HSE06 on r2SCAN geometries predicts that an O atom (bonded to 1 Ga and 2 Zn at 1.83 to 1.95 Å) in a-InGaZnO4 (low density, 5.24 g/cc) (non-defective cell, melt-quench realization 8) (remark: such values missed their lab check; a learned potential made the glass) has a C_Q (e²qQ/h) of ¹⁷O of 5.89 MHz.
r²SCAN gives an O atom (bonded to 1 In, 1 Ga and 2 Zn at 1.85 to 2.33 Å) in amorphous 5:1:6 indium-gallium-zinc oxide (non-defective cell, melt-quench realization 3) (remark: such values missed their lab check; a learned potential made the glass) a C_Q (e²qQ/h) of ¹⁷O of -2.23 MHz and an electric-field-gradient (EFG) asymmetry η of 0.60.